Computed values

MgF2(s) [P42/mnm], etch reaction MgF2(s) + NMe3(g) → MgF2(NMe3)(g)
functional: HSE06-D3(BJ)//r²SCAN+rVV10
remark: only r2SCAN+rVV10 has a lab check's verdict
overall ΔE per removed atom: 2.91 eV

(001)-oriented SnF4 surface, reaction Sn* + 4 F* + 3 HBr(g) → Sn vacancy + SnFBr3(g) + 3 HF(g) at a top Sn atom (originally bonded to 6 F), 1.65 nm² supercell
functional: rev-vdW-DF2//r²SCAN+rVV10
remark: r2SCAN+rVV10 missed its lab check on which materials etch
overall ΔE per removed atom: 1.59 eV

CuCl(110), reaction Cu* + Cl* + dmpe(g) → Cu vacancy + CuCl(dmpe)(g) (dmpe = 1,2-bis(dimethylphosphino)ethane) at a top Cu atom (originally bonded to 3 Cl), 1.60 nm² cell
functional: HSE06-D3(BJ)//r²SCAN+rVV10
remark: not checked against measurements; the whole slab distorted, so it may not be the real surface
overall ΔE per removed atom: 0.26 eV

amorphous form of HfOF2, reaction Hf* + 4 F* + 2 Zn(C2H5)2(g) → Hf vacancy + HfF2(C2H5)2(g) + 2 ZnF(C2H5)(g) at a top Hf atom (originally bonded to 6 F), 1.39 nm² supercell
functional: ωB97M-V//r²SCAN+rVV10
remark: r2SCAN+rVV10 missed its lab check on which materials etch; one site of one small amorphous model
overall ΔE per removed atom: 5.28 eV

fluorinated bixbyite In2O3(111), with 3.4 F per nm², reaction In* + 3 F* + 3 SiI4(g) → In vacancy + InI3(g) + 3 SiFI3(g) at a top In atom (originally bonded to 3 O and 3 F), 1.78 nm² cell
functional: ωB97M-V//r²SCAN+rVV10
remark: r2SCAN+rVV10 missed its lab check on which materials etch
overall ΔE per removed atom: 2.03 eV

fluorinated anatase TiO2(101), with 10.3 F per nm², reaction Ti* + 4 F* + H(Me2amd)(g) → Ti vacancy + TiF3(Me2amd)(g) + HF(g) (Me2amd = N,N'-dimethylacetamidinate) at a top Ti atom (originally bonded to 4 O and 2 F), 1.16 nm² cell
functional: HSE06-D3(BJ)//r²SCAN+rVV10
remark: r2SCAN+rVV10 missed its lab check on which materials etch
overall ΔE per removed atom: 3.97 eV

CaO(s) [Fm-3m], etch reaction CaO(s) + 2 HCl(g) + pyridine(g) → CaCl2(py)(g) + H2O(g) (py = pyridine)
functional: HSE06-D3(BJ)//r²SCAN+rVV10
remark: only r2SCAN+rVV10 has a lab check's verdict
overall ΔE per removed atom: -0.24 eV

fluorinated rutile SnO2(110), with 9.3 F per nm², reaction Sn* + 4 F* + 2 HNMe2(g) → Sn vacancy + SnF2(NMe2)2(g) + 2 HF(g) at a top Sn atom (originally bonded to 5 O and 1 F), 1.29 nm² cell
functional: r²SCAN+rVV10
remark: this method missed its lab check on which materials etch; sensitive to the slab's thickness
overall ΔE per removed atom: 6.80 eV

bulk CuCl2 [C2/m], etch reaction CuCl2(s) + 2 PEt3(g) → CuCl2(PEt3)2(g)
functional: rev-vdW-DF2//r²SCAN+rVV10
remark: only r2SCAN+rVV10 has a lab check's verdict
overall ΔE per removed atom: -1.29 eV

(111) surface of β-PbF2, reaction Pb* + 2 F* + 2 SiBr4(g) → Pb vacancy + PbBr2(g) + 2 SiFBr3(g) at a top Pb atom (originally bonded to 7 F), 1.35 nm² supercell
functional: r²SCAN+rVV10
remark: this method missed its lab check on which materials etch; may include a rearrangement of the surface; the vacancy's form may be peculiar to r2SCAN+rVV10
overall ΔE per removed atom: 0.52 eV

LaCl3(s) [P63/m], etch reaction LaCl3(s) + NH3(g) → LaCl2(NH2)(g) + HCl(g)
functional: rev-vdW-DF2//r²SCAN+rVV10
remark: only r2SCAN+rVV10 has a lab check's verdict
overall ΔE per removed atom: 4.48 eV

LiF(s) [Fm-3m], etch reaction LiF(s) + Hdmae(g) → Li(dmae)(g) + HF(g) (dmae = 2-dimethylaminoethoxide)
functional: HSE06-D3(BJ)//r²SCAN+rVV10
remark: only r2SCAN+rVV10 has a lab check's verdict
overall ΔE per removed atom: 3.43 eV

α-AlF3(01-12) at its sixfold site, reaction Al* + 3 F* + SiI4(g) → Al vacancy + AlF2I(g) + SiFI3(g) at a top Al atom (originally bonded to 6 F), 1.92 nm² cell
functional: HSE06-D3(BJ)//r²SCAN+rVV10
remark: r2SCAN+rVV10 missed its lab check on which materials etch
overall ΔE per removed atom: 5.14 eV

InF3(01-12), reaction In* + 3 F* + iPrOH(g) → In vacancy + InF2(OiPr)(g) + HF(g) at a top In atom (originally bonded to 6 F), 1.17 nm² cell
functional: HSE06-D3(BJ)//r²SCAN+rVV10
remark: r2SCAN+rVV10 missed its lab check on which materials etch
overall ΔE per removed atom: 5.01 eV

ScF3(s) [Pm-3m], etch reaction ScF3(s) + 3 Hacnac(g) → Sc(acnac)3(g) + 3 HF(g) (acnac = 4-iminopent-2-en-2-olate)
functional: r²SCAN+rVV10
overall ΔE per removed atom: 3.42 eV

(111)-oriented CdF2 surface, reaction Cd* + 2 F* + 2 CH3OH(g) → Cd vacancy + Cd(OCH3)2(g) + 2 HF(g) at a top Cd atom (originally bonded to 7 F), 1.50 nm² supercell
functional: HSE06-D3(BJ)//r²SCAN+rVV10
remark: r2SCAN+rVV10 missed its lab check on which materials etch
overall ΔE per removed atom: 5.03 eV

amorphous form of HfF4, reaction Hf* + 4 F* + 3 H(Me2amd)(g) → Hf vacancy + HfF(Me2amd)3(g) + 3 HF(g) (Me2amd = N,N'-dimethylacetamidinate) at a top Hf atom (originally bonded to 6 F), 1.39 nm² supercell
functional: rev-vdW-DF2//r²SCAN+rVV10
remark: r2SCAN+rVV10 missed its lab check on which materials etch; one site of one small amorphous model
overall ΔE per removed atom: 3.54 eV

bulk Al2O3 [R-3c], etch reaction 1/2 Al2O3(s) + 3 HCl(g) + CH3CN(g) → AlCl3(CH3CN)(g) + 1.5 H2O(g)
functional: RPBE//r²SCAN+rVV10
remark: only r2SCAN+rVV10 has a lab check's verdict
overall ΔE per removed atom: -0.51 eV

GaF3(01-12) at its fivefold site, reaction Ga* + 3 F* + THF(g) → Ga vacancy + GaF3(THF)(g) at a top Ga atom (originally bonded to 5 F), 2.01 nm² cell
functional: ωB97M-V//r²SCAN+rVV10
remark: not checked against measurements
overall ΔE per removed atom: 3.08 eV

bulk CaF2 [Fm-3m], etch reaction CaF2(s) + 2 C2H6(g) → Ca(C2H5)2(g) + 2 HF(g)
functional: RPBE//r²SCAN+rVV10
remark: only r2SCAN+rVV10 has a lab check's verdict
overall ΔE per removed atom: 8.96 eV

MgCl2(s) [R-3m], etch reaction MgCl2(s) + dmpe(g) → MgCl2(dmpe)(g) (dmpe = 1,2-bis(dimethylphosphino)ethane)
functional: rev-vdW-DF2//r²SCAN+rVV10
remark: only r2SCAN+rVV10 has a lab check's verdict
overall ΔE per removed atom: 0.75 eV

bulk HfF4 [C2/c], etch reaction HfF4(s) + 3 iPrOH(g) → HfF(OiPr)3(g) + 3 HF(g)
functional: HSE06-D3(BJ)//r²SCAN+rVV10
remark: only r2SCAN+rVV10 has a lab check's verdict
overall ΔE per removed atom: 3.42 eV

amorphous form of ZrF4, reaction Zr* + 4 F* + 3 H2(g) → Zr vacancy + ZrH3F(g) + 3 HF(g) at a top Zr atom (originally bonded to 6 F), 1.39 nm² supercell
functional: ωB97M-V//r²SCAN+rVV10
remark: r2SCAN+rVV10 missed its lab check on which materials etch; one site of one small amorphous model
overall ΔE per removed atom: 9.69 eV

α-PdCl2 (110), reaction Pd* + 2 Cl* + en(g) → Pd vacancy + PdCl2(en)(g) (en = ethylenediamine) at a top Pd atom (originally bonded to 4 Cl), 1.55 nm² supercell
functional: HSE06-D3(BJ)//r²SCAN+rVV10
remark: not checked against measurements
overall ΔE per removed atom: 2.49 eV

(10-14)-oriented MnCl2 surface, reaction Mn* + 2 Cl* + CH3OH(g) → Mn vacancy + MnCl(OCH3)(g) + HCl(g) at a top Mn atom (originally bonded to 5 Cl), 1.58 nm² supercell
functional: r²SCAN+rVV10
remark: this method missed its lab check on which materials etch
overall ΔE per removed atom: 3.65 eV

surface-fluorinated monoclinic ZrO2(-111) (F coverage: 18.0 atoms/nm²), reaction Zr* + 4 F* + 2 Zn(C2H5)2(g) → Zr vacancy + ZrF2(C2H5)2(g) + 2 ZnF(C2H5)(g) at a top Zr atom (originally bonded to 6 F; already out on the surface, 6.4 Å from its lattice site), reconstructed surface, 1.33 nm² cell
functional: r²SCAN+rVV10
remark: this method missed its lab check on which materials etch; the surface has many rebuilt forms, and lower ones may exist; the surface is metastable, as it has a lower form
overall ΔE per removed atom: 4.86 eV

Ga2O3(s) [C2/m], etch reaction 1/2 Ga2O3(s) + 3 HCl(g) + 2 NMe3(g) → GaCl3(NMe3)2(g) + 1.5 H2O(g)
functional: ωB97M-V//r²SCAN+rVV10
remark: only r2SCAN+rVV10 has a lab check's verdict
overall ΔE per removed atom: -2.39 eV

LaF3(s) [P-3c1], etch reaction LaF3(s) + 3 CH3SH(g) → La(SCH3)3(g) + 3 HF(g)
functional: r²SCAN+rVV10
overall ΔE per removed atom: 7.25 eV

YF3(s) [Pnma], etch reaction YF3(s) + 3 HI(g) → YI3(g) + 3 HF(g)
functional: HSE06-D3(BJ)//r²SCAN+rVV10
remark: only r2SCAN+rVV10 has a lab check's verdict
overall ΔE per removed atom: 4.47 eV

(10-14)-oriented FeCl2 surface, reaction Fe* + 2 Cl* + en(g) → Fe vacancy + FeCl2(en)(g) (en = ethylenediamine) at a top Fe atom (originally bonded to 5 Cl), 1.50 nm² supercell
functional: rev-vdW-DF2//r²SCAN+rVV10
remark: not checked against measurements; includes a rearrangement of the surface; its electronic state is in doubt; the vacancy's form may be peculiar to r2SCAN+rVV10
overall ΔE per removed atom: -0.42 eV

fluorinated bixbyite Y2O3(111), with 3.1 F per nm², reaction Y* + 3 F* + PMe3(g) → Y vacancy + YF3(PMe3)(g) at a top Y atom (originally bonded to 3 O and 3 F), 1.94 nm² cell
functional: r²SCAN+rVV10
remark: not checked against measurements
overall ΔE per removed atom: 7.49 eV

bulk Ni [Fm-3m], etch reaction Ni(s) + Htfac(g) → Ni(tfac)(g) + 0.5 H2(g) (tfac = trifluoroacetylacetonate)
functional: r²SCAN+rVV10
overall ΔE per removed atom: 2.50 eV